Ca2NBr (R-3m, no. 166), hole-type charge carriers; HSE06 with spin–orbit coupling (remark: The holes are so heavy that they may hop rather than move in bands, which the calculation assumes); thermoelectric power (TEP) at 600 K with doping of 1e+18 per cubic centimetre: 908 μV K⁻¹; thermoelectric power (TEP) at 600 K with doping of 1e+19 per cubic centimetre: 710 μV K⁻¹; thermoelectric power (TEP) at 600 K with doping of 1e+20 per cubic centimetre: 512 μV K⁻¹; thermoelectric power (TEP) at 600 K with doping of 1e+21 per cubic centimetre: 313 μV K⁻¹
Cu2O (P21/m, no. 11), electrons in the conduction band; HSE06 with spin–orbit coupling; thermoelectric power (TEP) at 600 K with doping of 1e+18 per cubic centimetre: -306 μV K⁻¹; thermoelectric power (TEP) at 600 K with doping of 1e+19 per cubic centimetre: -174 μV K⁻¹; thermoelectric power (TEP) at 600 K with doping of 1e+20 per cubic centimetre: -67 μV K⁻¹
SmCuSn (P63mc, no. 186), hole-type charge carriers; r2SCAN with spin–orbit coupling (remark: The undoped crystal's own electrons and holes change the coefficient by 10 μV/K or more up to 10²⁰ per cm³ at 300 K, up to 10²⁰ at 600 K and up to 10²¹ at 900 K, and the second set's often at heavier doping and lower temperature too. Those values, of which some even have their sign reversed, hang on the overlap, and on giving electrons and holes the same relaxation time. r2SCAN can close a real gap. In the DFT code and without spin-orbit coupling, HSE06 gives these bands no gap); thermoelectric power (TEP) at 600 K with doping of 1e+18 per cubic centimetre: -28 μV K⁻¹; thermoelectric power (TEP) at 600 K with doping of 1e+19 per cubic centimetre: -28 μV K⁻¹; thermoelectric power (TEP) at 600 K with doping of 1e+20 per cubic centimetre: -26 μV K⁻¹; thermoelectric power (TEP) at 600 K with doping of 1e+21 per cubic centimetre: 14 μV K⁻¹
ScSeS (C2/m, no. 12), hole-type charge carriers; r2SCAN with spin–orbit coupling (remark: The undoped crystal's own electrons and holes change the coefficient by 10 μV/K or more up to 10¹⁹ per cm³ at 600 K and up to 10²⁰ at 900 K, and the second set's often at heavier doping and lower temperature too. Those values hang on the gap, and on giving electrons and holes the same relaxation time. r2SCAN usually makes a gap too narrow. HSE06 gives these bands a gap of 0.89 eV); thermoelectric power (TEP) at 600 K with doping of 1e+18 per cubic centimetre: 78 μV K⁻¹; thermoelectric power (TEP) at 600 K with doping of 1e+19 per cubic centimetre: 380 μV K⁻¹; thermoelectric power (TEP) at 600 K with doping of 1e+20 per cubic centimetre: 282 μV K⁻¹; thermoelectric power (TEP) at 600 K with doping of 1e+21 per cubic centimetre: 132 μV K⁻¹
Ba2HfSnO6 (Fm-3m, no. 225), hole-type charge carriers; r2SCAN with spin–orbit coupling; thermoelectric power (TEP) at 600 K with doping of 1e+18 per cubic centimetre: 810 μV K⁻¹; thermoelectric power (TEP) at 600 K with doping of 1e+19 per cubic centimetre: 612 μV K⁻¹; thermoelectric power (TEP) at 600 K with doping of 1e+20 per cubic centimetre: 413 μV K⁻¹; thermoelectric power (TEP) at 600 K with doping of 1e+21 per cubic centimetre: 216 μV K⁻¹
GaTe (R-3m, no. 166), hole-type charge carriers; r2SCAN with spin–orbit coupling (remark: The undoped crystal's own electrons and holes change the coefficient by 10 μV/K or more up to 10¹⁸ per cm³ at 600 K and up to 10¹⁹ at 900 K, and the second set's often at heavier doping and lower temperature too. Those values, of which some even have their sign reversed, hang on the gap, and on giving electrons and holes the same relaxation time. r2SCAN usually makes a gap too narrow. HSE06 gives these bands a gap of 0.70 eV); thermoelectric power (TEP) at 600 K with doping of 1e+18 per cubic centimetre: 200 μV K⁻¹; thermoelectric power (TEP) at 600 K with doping of 1e+19 per cubic centimetre: 245 μV K⁻¹; thermoelectric power (TEP) at 600 K with doping of 1e+20 per cubic centimetre: 99 μV K⁻¹
LaCuOS (P4/nmm, no. 129), hole-type charge carriers; r2SCAN with spin–orbit coupling; thermoelectric power (TEP) at 600 K with doping of 1e+18 per cubic centimetre: 695 μV K⁻¹; thermoelectric power (TEP) at 600 K with doping of 1e+19 per cubic centimetre: 497 μV K⁻¹; thermoelectric power (TEP) at 600 K with doping of 1e+20 per cubic centimetre: 301 μV K⁻¹; thermoelectric power (TEP) at 600 K with doping of 1e+21 per cubic centimetre: 120 μV K⁻¹
Ag4TiSe4 (I-42m, no. 121), hole-type charge carriers; HSE06 with spin–orbit coupling; thermoelectric power (TEP) at 600 K with doping of 1e+18 per cubic centimetre: 680 μV K⁻¹; thermoelectric power (TEP) at 600 K with doping of 1e+19 per cubic centimetre: 482 μV K⁻¹; thermoelectric power (TEP) at 600 K with doping of 1e+20 per cubic centimetre: 287 μV K⁻¹; thermoelectric power (TEP) at 600 K with doping of 1e+21 per cubic centimetre: 120 μV K⁻¹
TlHoS2 (R-3m, no. 166), electrons in the conduction band; HSE; thermoelectric power (TEP) at 600 K with doping of 1e+18 per cubic centimetre: -668 μV K⁻¹; thermoelectric power (TEP) at 600 K with doping of 1e+19 per cubic centimetre: -470 μV K⁻¹; thermoelectric power (TEP) at 600 K with doping of 1e+20 per cubic centimetre: -274 μV K⁻¹; thermoelectric power (TEP) at 600 K with doping of 1e+21 per cubic centimetre: -102 μV K⁻¹
K(HF)(H2PO4) (P21/c, no. 14), electrons in the conduction band; r2SCAN with spin–orbit coupling; thermoelectric power (TEP) at 600 K with doping of 1e+18 per cubic centimetre: -502 μV K⁻¹; thermoelectric power (TEP) at 600 K with doping of 1e+19 per cubic centimetre: -306 μV K⁻¹; thermoelectric power (TEP) at 600 K with doping of 1e+20 per cubic centimetre: -130 μV K⁻¹
AgCd2AlS4 (I-42m), electrons; r2SCAN with spin–orbit coupling; thermoelectric power (TEP) at 600 K with doping of 1e+18 per cubic centimetre: -384 μV K⁻¹; thermoelectric power (TEP) at 600 K with doping of 1e+19 per cubic centimetre: -196 μV K⁻¹; thermoelectric power (TEP) at 600 K with doping of 1e+20 per cubic centimetre: -64 μV K⁻¹
BaS4O13 (C2/c, no. 15), hole-type charge carriers; HSE06 with spin–orbit coupling (remark: The holes are so heavy that they may hop rather than move in bands, which the calculation assumes); thermoelectric power (TEP) at 600 K with doping of 1e+18 per cubic centimetre: 816 μV K⁻¹; thermoelectric power (TEP) at 600 K with doping of 1e+19 per cubic centimetre: 618 μV K⁻¹; thermoelectric power (TEP) at 600 K with doping of 1e+20 per cubic centimetre: 419 μV K⁻¹; thermoelectric power (TEP) at 600 K with doping of 1e+21 per cubic centimetre: 219 μV K⁻¹
MgGeP2 (P-4m2, no. 115), electrons in the conduction band; HSE06 with spin–orbit coupling; thermoelectric power (TEP) at 600 K with doping of 1e+18 per cubic centimetre: -477 μV K⁻¹; thermoelectric power (TEP) at 600 K with doping of 1e+19 per cubic centimetre: -283 μV K⁻¹; thermoelectric power (TEP) at 600 K with doping of 1e+20 per cubic centimetre: -118 μV K⁻¹
Rb3CuO2 (P21/c, no. 14), electrons in the conduction band; r2SCAN with spin–orbit coupling; thermoelectric power (TEP) at 600 K with doping of 1e+18 per cubic centimetre: -548 μV K⁻¹; thermoelectric power (TEP) at 600 K with doping of 1e+19 per cubic centimetre: -352 μV K⁻¹; thermoelectric power (TEP) at 600 K with doping of 1e+20 per cubic centimetre: -168 μV K⁻¹; thermoelectric power (TEP) at 600 K with doping of 1e+21 per cubic centimetre: -35 μV K⁻¹
Ag2SnGeS4 (Pmn21, no. 31), hole-type charge carriers; r2SCAN with spin–orbit coupling; thermoelectric power (TEP) at 600 K with doping of 1e+18 per cubic centimetre: 671 μV K⁻¹; thermoelectric power (TEP) at 600 K with doping of 1e+19 per cubic centimetre: 473 μV K⁻¹; thermoelectric power (TEP) at 600 K with doping of 1e+20 per cubic centimetre: 276 μV K⁻¹; thermoelectric power (TEP) at 600 K with doping of 1e+21 per cubic centimetre: 95 μV K⁻¹
Hf2Pd2InBi (I-42d), electrons; r2SCAN with spin–orbit coupling (remark: The undoped crystal's own electrons and holes change the coefficient by 10 μV/K or more up to 10¹⁹ per cm³ at 600 K and up to 10²⁰ at 900 K, and the second set's often at heavier doping and lower temperature too. Those values hang on the gap, and on giving electrons and holes the same relaxation time. HSE06 gives these bands a gap of 0.46 eV); thermoelectric power (TEP) at 600 K with doping of 1e+18 per cubic centimetre: -109 μV K⁻¹; thermoelectric power (TEP) at 600 K with doping of 1e+19 per cubic centimetre: -343 μV K⁻¹; thermoelectric power (TEP) at 600 K with doping of 1e+20 per cubic centimetre: -239 μV K⁻¹; thermoelectric power (TEP) at 600 K with doping of 1e+21 per cubic centimetre: -85 μV K⁻¹